{"formula": "the gas-phase oxidative addition RhCp + HCl → RhHCpCl", "xc": "ωB97X-D3(BJ)", "ΔS of reaction at 1 bar and 298 K [J/(mol K)]": -135.7, "ZPE contribution to the enthalpy of reaction [kJ/mol]": 10.3}
{"formula": "homogeneous gas reaction SiH2Cl2 + SiCl2 → SiHCl2SiHCl2 (bond insertion)", "xc": "ωB97X-D3(BJ)", "ΔS of reaction at 1 bar and 298 K [J/(mol K)]": -167.2, "ZPE contribution to the enthalpy of reaction [kJ/mol]": 5.7}
{"formula": "abstraction TaBr5(g) + CH3(g) → TaBr4(g) + CH3Br(g)", "xc": "ωB97X-D3(BJ)", "ΔS of reaction at 1 bar and 298 K [J/(mol K)]": 21.2, "ZPE contribution to the enthalpy of reaction [kJ/mol]": 17.6}
{"formula": "gas-phase oxidative addition Ir(acac)(cod) + H2O → IrH(acac)(cod)(OH)", "case": "acac: acetylacetonate, cod: 1,5-cyclooctadiene", "xc": "ωB97X-D3(BJ)", "ΔS of reaction at 1 bar and 298 K [J/(mol K)]": -152.5, "ZPE contribution to the enthalpy of reaction [kJ/mol]": 9.2}
{"formula": "homogeneous gas-phase silylation step Ti(CH3)Cl3 + SiH4 → Ti(SiH3)(CH3)Cl2 + HCl", "xc": "ωB97X-D3(BJ)", "ΔS of reaction at 1 bar and 298 K [J/(mol K)]": 28.5, "ZPE contribution to the enthalpy of reaction [kJ/mol]": -6.9}